First-principles data

With HSE06-D3(BJ)//r²SCAN+rVV10 with a ωB97M-V cluster correction, we obtain for the etch step (*O)2SiF2 + Cl2(g) → (*O)SiClF2 + *OCl (Cl2 breaking the Si-O back bond; once the site has reacted with 1 HF) on SiO2 (amorphous, OH surface density 4.1/nm²) (site: Si, initial bonds: F 1.57 Å, F 1.58 Å, O 1.60 Å, O 1.61 Å, bond broken: 1.60 Å, cell area: 1.45 nm²) (remark: r2SCAN+rVV10 missed its lab check on barriers; a higher saddle may lie on the way; a lower path may exist; a spin crossing wasn't calculated; one patch of a glass that a learned potential made; one site of one small amorphous model; the surface is metastable, as it has a lower form) an activation energy from the adsorbed state of 3.41 eV, a transition state energy ETS referenced to the free reactants of 2.95 eV, a backward barrier of 1.80 eV and an overall Ea (max. rise from any state to a later state) of 3.41 eV.
With r²SCAN+rVV10, we obtain for the etch step F2(g) → F (on a further Si and a further Si) + F (on the site's neighbour Si), with the surface's Si-Si parted (the first reaction of F2 near the Si-Si back bond of (*Si)2(*SiH)SiH; biaxially strained by -2%) on silicon (100) surface in the 2×1 reconstruction with one hydrogen atom at each end of every dimer (cell area 1.14 nm²) (remark: this method missed its lab check on barriers; another bond may react more easily; no saddle was found) an activation energy relative to the start of the reaction path of 0.00 eV.
With RPBE//r²SCAN+rVV10, we obtain for the ligand transfer F* + HBr → Br* + HF, which hands Br to a top Ca atom (originally bonded to 7 F) on (111) CaF2 surface (1.52 nm² supercell) (remark: r2SCAN+rVV10 missed its lab check on barriers; a barrierless path may exist; a higher saddle may lie on the way; the saddle covers only a later part of the step) an activation energy from the initial state of 0.11 eV and an apparent activation barrier relative to the separated reactants of 0.16 eV.
Calculations on the ligand transfer F* + SiHCl(CH3)2 → H* + SiFCl(CH3)2, which hands H to a top Hf atom (originally bonded to 5 F and 3 O) on fluorinated monoclinic HfO2(-111), with 18.3 F per nm² (1.31 nm² cell) with ωB97M-V//r²SCAN+rVV10 (remark: r2SCAN+rVV10 missed its lab check on barriers; the starting site has a lower form; the surface is metastable, as it has a lower form) yield an activation energy from the adsorbed state of 1.19 eV, an apparent activation barrier relative to the separated reactants of 0.52 eV and a barrier for the reverse step, starting from the adsorbed products of 0.33 eV.
With PBE0-D3(BJ) on r²SCAN+rVV10 geometries, we obtain for the reaction Na-O + NH3 → Na-NH2 + H-O of one molecule with one Na-O bond in amorphous Na2Si2O5 (at one 2.24 Å bond picked as typical, with the attacked Na bonded to 5 O, and the leaving O to 1 Si and 3 Na at angles of 86°, 116° and 120° to the bond) (remark: barely checked against measurements; a learned potential made the glass; other bonds change too; probably about 0.2 eV too low, to judge by coupled cluster on molecules; the search is unsure in glasses with a metal; the attacked bond doesn't fully break; a higher saddle may lie on the way) an activation barrier ΔE‡ referenced to the molecule's most stable precursor state at the bond of 1.61 eV.
Calculations on the reaction Si-H* + InMe3 → Si-InMe2* + CH4 (ligand exchange on a hydrogen-ended surface) on dimerized Si0.5Ge0.5(100)-2×1 with one H adsorbed at each end of every dimer (1.22 nm² supercell) with ωB97M-V//r²SCAN+rVV10 with a CCSD(T) cluster correction (remark: not checked against measurements; one random arrangement of the alloy) yield an activation energy from the adsorbed state of 1.32 eV, a relative energy of the transition state (zero = separated reactants) of 0.72 eV, a ΔE‡_rev (adsorbed products) of 2.13 eV and an energetic span of the reaction path, desorption included (largest rise from any state to a later one) of 1.32 eV.
With HSE06-D3(BJ)//r²SCAN+rVV10 with a ωB97M-V cluster correction, we obtain for the etch step (*Ge)GeCl3 → *GeCl + GeCl2(g) (GeCl2 leaving; once the site has reacted with 2 HCl) on Ge(111) with a monolayer of H (one on each outermost Ge atom) (cell area 1.25 nm²) (remark: r2SCAN+rVV10 missed its lab check on barriers) a kinetic barrier of 0.94 eV and an overall reaction barrier, taken as the greatest climb from any state to a later one on the energy profile including desorption of 0.94 eV.
Calculations on the ligand transfer O* + SiF4 → O-SiF3* + F*, which hands F to a top Sn atom (originally bonded to 5 O) on adsorbate-free rutile-type SnO2(110) (1.29 nm² supercell) with HSE06-D3(BJ)//r²SCAN+rVV10 (remark: not checked against measurements; sensitive to the slab's thickness) yield an activation energy from the adsorbed state of 0.00 eV, an apparent activation barrier relative to the separated reactants of -0.89 eV, a barrier height for the reverse reaction of 0.95 eV and an effective barrier, defined as the largest rise from any state to a later state of 0.00 eV.
Calculations on the etch step CF4(g) → CF3 (on 1 O and 1 Ti) + F (on 1 Ti), with the surface's Ti-O parted (CF4 breaking its C-F bond) on pristine (001) facet of anatase TiO2 (1.28 nm² supercell) with r²SCAN+rVV10 (remark: not checked against measurements; a higher saddle may lie on the way; the saddle covers only a later part of the step; the surface is metastable, as it has a lower form) yield an activation energy from the adsorbed state of 1.66 eV, an apparent activation barrier relative to the separated reactants of 1.38 eV and an effective barrier, defined as the largest rise from any state to a later state of 1.66 eV.
With RPBE//r²SCAN+rVV10, we obtain for the reaction O-H* + ZnMe2 → O-ZnMe* + CH4 (first ligand exchange) on OH-covered a-InGaZnO4 with 6.9 OH sites per nm² (cell area 1.16 nm²) (remark: r2SCAN+rVV10 missed its lab check on barriers; one patch of a glass that a learned potential made) an activation energy from the adsorbed state of 0.56 eV, a transition state energy ETS referenced to the non-interacting reactants of 0.82 eV, a ΔE‡_rev (adsorbed products → TS) of 1.41 eV and an overall barrier for reaction and desorption, taken as the largest uphill energy difference from any earlier to any later state of 0.82 eV.
Calculations on the reaction O-H* + SiF4 → O-SiF3* + HF (first ligand exchange) on hydroxylated Al2O3(0001) of the α phase, with 15.3 bridging OH groups per nm² (cell area 1.37 nm²) with HSE06-D3(BJ)//r²SCAN+rVV10 (remark: r2SCAN+rVV10 missed its lab check on barriers; a lower path may exist) yield an activation energy from the adsorbed state of 0.38 eV, a transition state energy ETS referenced to the non-interacting reactants of -0.41 eV, a ΔE‡_rev, largest minimum-to-saddle increase of 0.46 eV and an overall barrier for reaction and desorption, taken as the largest uphill energy difference from any earlier to any later state of 0.71 eV.
With r²SCAN+rVV10, we obtain for the reaction Ni(CO)4 → Ni(CO)3* + CO (neutral ligand's displacement) on β-Si3N4(0001) bearing 6.0 NH2 groups and 6.0 NH groups per nm² (1.50 nm² supercell) (remark: not checked against measurements) an activation energy from the adsorbed state of 1.18 eV, a relative energy of the transition state (zero = separated reactants) of 0.76 eV, a ΔE‡_rev (adsorbed products) of 0.40 eV and an energetic span of the reaction path, desorption included (largest rise from any state to a later one) of 1.18 eV.
With RPBE//r²SCAN+rVV10, we obtain for the reaction H2O(g) → OH* + H* (dissociative adsorption; OH goes to the In atom and H to the N atom) at two bonded surface atoms (bare In and bare N) on clean InN(11-20) (1.40 nm² cell) (remark: r2SCAN+rVV10 missed its lab check on barriers; a higher saddle may lie on the way) an activation energy from the adsorbed state of 0.83 eV, a relative energy of the transition state (zero = separated reactants) of 0.02 eV and a reverse activation barrier Ea(rev) of 1.08 eV.
Calculations on the reaction O-H* + Ta(NMe2)5 → O-Ta(NMe2)4* + HNMe2 (first ligand exchange) on hexagonal wurtzite ZnO(0001) surface hydroxylated with 5.6 bridge-bonded OH per nm² (1.08 nm² supercell) with RPBE//r²SCAN+rVV10 (remark: r2SCAN+rVV10 missed its lab check on barriers; the polar slab has an unscreened field) yield an activation energy from the adsorbed state of 0.24 eV, a relative energy of the transition state (zero = separated reactants) of 1.37 eV and a ΔE‡_rev (adsorbed products) of 0.20 eV.
With HSE06-D3(BJ)//r²SCAN+rVV10, we obtain for the reaction Ge2H6(g) → GeH3* + GeH3* (dissociative adsorption; GeH3 goes to the Ge atom and GeH3 to the Sn atom) at neighbouring atoms of two dimers in one row (bare Ge and bare Sn) on otherwise H-covered Ge(001)-2×1 (2.56 nm² cell) (remark: r2SCAN+rVV10 missed its lab check on barriers; a lower path may exist) an activation energy from the adsorbed state of 0.85 eV, a relative energy of the transition state (zero = separated reactants) of 0.12 eV, a reverse activation barrier Ea(rev) of 2.40 eV and an energetic span of the reaction path (largest rise from any state to a later one) of 0.85 eV.
With r²SCAN+rVV10, we obtain for the etch step (*AsCl)(*Cl)GaCl2 → the surface without it + GaCl3(g) (GaCl3 leaving; once the site has reacted with 3 Cl2) on bare GaAs(110) (1.35 nm² cell) (remark: not checked against measurements; no saddle was found) a kinetic barrier of 1.10 eV and an overall reaction barrier, taken as the greatest climb from any state to a later one on the energy profile including desorption of 1.10 eV.
With rev-vdW-DF2 on r²SCAN+rVV10 geometries, we obtain for the reaction Ge-Se + HF → Ge-F + H-Se of one molecule with one Ge-Se bond in amorphous GeSe2 (at the bond with the lowest transition state found) (remark: barely checked against measurements; a learned potential made the glass; probably about 0.2 eV too low, to judge by coupled cluster on molecules) an activation barrier ΔE‡ referenced to the molecule's most stable precursor state at the bond of 0.41 eV.
With RPBE//r²SCAN+rVV10, we obtain for the etch step (*O)SiF3 + HF(g) + HF(g) → *OH + HF(g) + SiF4(g) (HF breaking the last Si-O back bond, with a second HF as the proton's relay; once the site has reacted with 2 HF; the site also has a dative bond to *NH2) on amorphous Si2N2O with 1.7 NH2, 3.4 OH and 3.4 NH per nm² (at the Si that starts bonded to F at 1.64, F at 1.64, F at 1.67, N at 1.75 and O at 1.77 Å, whose 1.77 Å bond breaks, 1.18 nm² cell) (remark: r2SCAN+rVV10 missed its lab check on barriers; a higher saddle may lie on the way; a proton is already shared or passed in the adsorbed state; its edge-sharing tetrahedra may be unusually reactive; one patch of a glass that a learned potential made; one site of one small amorphous model; other bonds change too; the reference surface relaxed to a lower form; the relay never takes the proton; the surface is metastable, as it has a lower form) an activation energy from the adsorbed state of 2.00 eV.